{"formula": "HP-Bi2O3", "case": "(10-10) in-plane biaxial strain of +1.6%, no out-of-plane cell relaxation", "xc": "DFT-r2SCAN", "energy relative to the unstrained cell [meV/atom]": 2.467, "mean in-plane stress, positive in tension [GPa]": 1.430}
{"formula": "Sc4TiO8", "sg": "C2/m", "case": "-1.5% biaxial strain in the (010) plane", "xc": "DFT-r2SCAN", "energy relative to the unstrained cell [meV/atom]": 4.708, "mean in-plane stress, positive in tension [GPa]": -4.182}
{"formula": "rhombohedral Li7 O6 Ta1", "sg": "R3, rhombohedral", "case": "ε_biax = +2.4% in the (0001) plane", "xc": "DFT (LDA)", "energy relative to the unstrained cell [meV/atom]": 5.701, "mean in-plane stress, positive in tension [GPa]": 4.118}
{"formula": "monoclinic Ca6 O2 Se3", "sg": "C2/m, monoclinic", "case": "ε_biax = -0.5% in the (001) plane", "xc": "DFT-PBEsol", "energy relative to the unstrained cell [meV/atom]": 0.412, "mean in-plane stress, positive in tension [GPa]": -0.578}